First-principles data

Ca3FeO4 in Pm-3m; AM05 (remark: doubtful: it includes the strain energy of another functional's geometry); energy of mixing ΔE_mix (reference states: CaO and FeO, both in space group Fm-3m) 96.51 meV atom⁻¹